Simulation summary

Formula	Symmetry	System	Method	Remark	Substitution energy [eV]
ullmannite-type PdSbSe	-	S(Se) center, substitution level 1/8	PW91	doubtful: it includes the strain energy of another functional's geometry	-0.01
perovskite potassium magnesium trifluoride	No. 221	Na(K) center, substitution level 1/7	DFT-PBE	-	0.49
SnSi5C6	P3m1	P substituting for C (site 2 of 6), 1 in 24	BLYP	doubtful: it includes the strain energy of another functional's geometry	2.37
NiAl	R-3m	Pt substituting for Ni, under +1.6% of biaxial strain in the (0001) plane ({111} on the underlying cubic axes), 1 in 16	DFT-PBEsol	doubtful: it includes the strain energy of another functional's geometry	-0.96
monoclinic ordered Sn0.1Si0.4Ge0.5	No. 8	Ga(Si) center (site 3 of 4), substitution level 1/12	MACE-MPA-0 (machine-learned potential)	-	-0.04
trigonal STeW	No. 156	P(Te) center (site 1 of 4), substitution level 1/12	PBE+D3(BJ)	-	-0.02
BaSrBi6	P4/mmm	Lu substituting for Ba, 1 in 4	DFT-PBE	doubtful: it includes the strain energy of another functional's geometry	1.29
Ga3AlSb4	R3m	Ti substituting for Ga (site 1 of 3), 1 in 12	SevenNet-l3i5+D3(BJ) (machine-learned potential)	-	0.62